Task: estimate the PET-OMAD-S (machine-learned potential) result for In3PSb2(11-20) surface in P3m1 (6.7 Å film).
Answer: surface energy σ 0.45 J/m2

Task: estimate the SevenNet-l3i5 (machine-learned potential) result for MoP(11-20) surface in P-6m2 (6.4 Å film).
Answer: surface energy σ 1.74 J/m2

Task: estimate the PET-MAD-S 1.6 (machine-learned potential) result for Ti2SiGe3(001) surface in P2/c (4.3 Å film).
Answer: surface energy σ 1.54 J/m2

Task: estimate the DFT-LDA result for anti-CdCl2-type Cs2O(11-20) surface (4.1 Å film) (remark: doubtful: it includes the strain energy of another functional's geometry).
Answer: surface energy σ 0.20 J/m2

Q: What does GGA-PBEsol give for NbMo2(010) surface in Fmmm (9.0 Å film)?
A: The surface energy σ is 2.86 J/m2.

Task: estimate the GGA-PBE result for the (11-20) surface of AuCuSn2 in P-3m1 (6.3 Å film) (remark: doubtful: it includes the strain energy of another functional's geometry).
Answer: surface energy σ 0.69 J/m2

Q: What does GGA-PBEsol give for the (100) surface of VWN2 in Imm2 (5.6 Å film)?
A: The surface energy σ is 2.99 J/m2.

Q: What does PBEsol+D3(BJ) give for face-centered cubic Au(111) surface (9.4 Å film) (remark: doubtful: it includes the strain energy of another functional's geometry)?
A: The surface energy σ is 1.77 J/m2.
Experimentally, Au (Fm-3m) has a mean surface energy of 1.4 J/m² (solid-vapor).

Q: What does GGA-PBEsol give for the (100) surface of Fe3Co in Pmma (5.9 Å film)?
A: The surface energy σ is 2.79 J/m2.

Q: What does GGA-PBE give for PtTe(10-10) surface in P63/mmc (7.3 Å film) (remark: doubtful: it includes the strain energy of another functional's geometry)?
A: The surface energy σ is 0.28 J/m2.

Task: estimate the GGA-PBEsol result for Ni2GaSb(100) surface in Pmn21 (3.7 Å film).
Answer: surface energy σ 1.24 J/m2

Q: What does GGA-PBE give for TaNbO5(100) surface in Pmn21 (5.8 Å film) (remark: doubtful: it includes the strain energy of another functional's geometry)?
A: The surface energy σ is 0.64 J/m2.

Q: What does SevenNet-l3i5 (machine-learned potential) give for B2 TiCo(110) surface (10.5 Å film)?
A: The surface energy σ is 1.40 J/m2.

Q: What does GGA-PBE give for the (10-10) surface of CsCdBr3 in P63/mmc (6.8 Å film)?
A: The surface energy σ is 0.07 J/m2.

Task: estimate the GGA-PBEsol result for the (11-20) surface of TaHgS2 in R-3m (9.9 Å film).
Answer: surface energy σ 0.59 J/m2

Q: What does MACE-MPA-0 (machine-learned potential) give for CePd2Ga2(100) surface in P4/nmm (8.4 Å film)?
A: The surface energy σ is 1.02 J/m2.

Q: What does PET-OMat-S (machine-learned potential) give for FeCoNi(100) surface in I4mm (4.9 Å film)?
A: The surface energy σ is 2.40 J/m2.

Task: estimate the r²SCAN result for TiCrC2(11-20) surface in R-3m (4.4 Å film) (remark: doubtful: it includes the strain energy of another functional's geometry).
Answer: surface energy σ 3.07 J/m2

Q: What does PET-MAD-S 1.6 (machine-learned potential) give for wurtzite MgTe(10-10) surface (16.0 Å film)?
A: The surface energy σ is 0.34 J/m2.

Q: What does PET-OMAD-S (machine-learned potential) give for Hf5ZrN6(100) surface in C2/m (4.8 Å film)?
A: The surface energy σ is 2.97 J/m2.

Q: What does MACE-MPA-0 (machine-learned potential) give for Mg2SSe(11-20) surface in R-3m (7.5 Å film)?
A: The surface energy σ is 0.61 J/m2.

Task: estimate the MACE-MPA-0 (machine-learned potential) result for LiAlSi(001) surface in P4/nmm (13.2 Å film).
Answer: surface energy σ 0.45 J/m2

Task: estimate the GGA-PBEsol result for Ga2PBi(11-20) surface in R3m (8.4 Å film) (remark: doubtful: it includes the strain energy of another functional's geometry).
Answer: surface energy σ 0.41 J/m2

Task: estimate the GGA-PBE result for Mg4CdS5(11-20) surface in R3m (4.1 Å film).
Answer: surface energy σ 0.43 J/m2

Task: estimate the DFT-LDA result for AgCd(110) surface in Pm-3m (9.4 Å film) (remark: doubtful: it includes the strain energy of another functional's geometry).
Answer: surface energy σ 1.04 J/m2

Q: What does GGA-PBEsol give for the (100) surface of InGaP2 in Pmn21 (8.0 Å film)?
A: The surface energy σ is 0.62 J/m2.

Q: What does optB88-vdW give for the (11-20) surface of Sn2STe in R-3m (4.3 Å film) (remark: doubtful: it includes the strain energy of another functional's geometry)?
A: The surface energy σ is 0.29 J/m2.

Task: estimate the GGA-PBE result for CsTlClBr(110) surface in P4mm (13.7 Å film).
Answer: surface energy σ 0.06 J/m2

Q: What does optB86b-vdW give for TiAg(100) surface in P4/nmm (4.3 Å film) (remark: doubtful: it includes the strain energy of another functional's geometry)?
A: The surface energy σ is 1.91 J/m2.

Task: estimate the GGA-PBE result for Zr2IrAuSn2(11-20) surface in R3m (9.0 Å film) (remark: doubtful: it includes the strain energy of another functional's geometry).
Answer: surface energy σ 1.61 J/m2

Task: estimate the r2SCAN+rVV10 result for LaPtGe(110) surface in I41md (6.1 Å film) (remark: doubtful: it includes the strain energy of another functional's geometry).
Answer: surface energy σ 1.28 J/m2

Q: What does MACE-MPA-0 (machine-learned potential) give for the (11-20) surface of MoSiC2 in P63mc (4.7 Å film)?
A: The surface energy σ is 2.12 J/m2.